DFT results

## Zn2NCl (P3m1), neutral Cl interstitial, under +2% of biaxial strain in the (0001) plane (on the ordered crystal's own axes), 36-atom cell, from the pure elements
SevenNet-0+D3(BJ) (machine-learned potential) results
E$_f$: 0.51 eV

## Pd$_5$PtSi$_3$ (Cm), neutral Pd vacancy (site 3 of 3), pure-element reservoirs, 27-atom supercell
GGA-PBEsol results
E$_f$: 1.46 eV

## AuSn4 (C2/c), neutral N interstitial, 30-atom cell, from the pure elements
GGA-PBEsol results
E$_f$: 1.16 eV

## SiSn (Imm2), neutral Sn vacancy (site 1 of 3), 30-atom cell, Si-rich growth conditions
GGA-PBE results
remark: doubtful: it includes the strain energy of another functional's geometry
E$_f$: 0.93 eV

## Be$_5$Sc (P6/mmm), neutral Be vacancy (6-fold site), 36-atom cell, Sc-rich growth conditions
SevenNet-0 (machine-learned potential) results
E$_f$: 0.87 eV

## GeSiTh$_2$ (Pmc2$_1$), neutral Th vacancy (next to 4 Ge and 3 Si), pure-element reservoirs, 32-atom supercell
r²SCAN results
E$_f$: 3.47 eV

## As$_2$Ga$_3$Sb (P3m1), neutral As vacancy (site 1 of 4), pure-element reservoirs, 48-atom supercell
vdW-DF results
remark: doubtful: it includes the strain energy of another functional's geometry
E$_f$: 1.47 eV

## Al$_2$O$_6$PbSn (R3), neutral Al-on-Pb antisite, pure-element reservoirs, 40-atom supercell
GGA-PBEsol results
E$_f$: -2.36 eV

## HfO$_8$Ti$_2$Zr (C222), neutral Hf-on-Ti antisite, pure-element reservoirs, 36-atom supercell
r²SCAN results
remark: doubtful: it includes the strain energy of another functional's geometry
E$_f$: -1.25 eV

## RuCu2Al6 (P-3m1), neutral Cu vacancy, 36-atom cell, from the pure elements
GGA-PBE results
E$_f$: 0.95 eV

## CuPt-type As$_2$GaIn, neutral In vacancy, pure-element reservoirs, 28-atom supercell
SevenNet-0+D3(BJ) (machine-learned potential) results
E$_f$: 1.63 eV

## CdCl$_3$K (Pm$\bar{3}$m), neutral Cd vacancy, pure-element reservoirs, 40-atom supercell
GGA-PBEsol results
remark: doubtful
E$_f$: 4.40 eV